First-principles data

formula  symmetry  functional  volume-normalized absorption cross section of a small nanosphere in water (400–700 nm) [μm²/μm³]  volume-normalized absorption cross section of a small nanosphere in water (700–1350 nm) [μm²/μm³]
Y3ScPd4  Pmmm  r2SCAN meta-GGA  33  7.4
Sc4NiCu2Ga  R-3m  r2SCAN meta-GGA  19  11
Ba2Ag3InAl4  P-4m2  r2SCAN meta-GGA  22  5.8
Ca2PdPt3Sn4  P-4m2  r2SCAN meta-GGA  32  4.9
Sc6IrIn5  Immm  r2SCAN meta-GGA  14  6.1
Tm5Pt3  P6_3/mcm  r2SCAN meta-GGA  21  4.8
Ti3MoCo2  P4/mmm  r2SCAN meta-GGA  9.5  4.3
FePt4  I4/m  r2SCAN meta-GGA  10  2.6
La4Pt3Ag  Pmm2  r2SCAN meta-GGA  19  9.0
TaNbMo2  P4/mmm  r2SCAN meta-GGA  12  3.9
MoPt9Cu2  P4/mmm  r2SCAN meta-GGA  9.9  2.2
Y6CTe5  C2/m  r2SCAN+rVV10  10  13
La2RhIn  Pnma  r2SCAN meta-GGA  17  7.1
Nb3W5  Im-3m  r2SCAN meta-GGA  12  4.2
LaNiAlN  P4/nmm  r2SCAN meta-GGA  19  14
Rh5PdZn6  Cmmm  r2SCAN meta-GGA  19  7.5
Hf2GaSi  P21/m  r2SCAN meta-GGA  13  6.0
La6SnS5  C2/m  r2SCAN+rVV10  23  17
FrAu  Cmcm  r2SCAN meta-GGA  12  3.6
TmRuB2  Pnma  r2SCAN meta-GGA  13  4.5
CaMg2CuAu4  R-3m  r2SCAN meta-GGA  21  3.0
Ti6CN3  P21/m  r2SCAN meta-GGA  15  5.0
LaRh4Zn8  I4/mmm  r2SCAN meta-GGA  19  4.9
Y3Mg2RhIr2Sn  Amm2  r2SCAN meta-GGA  15  5.4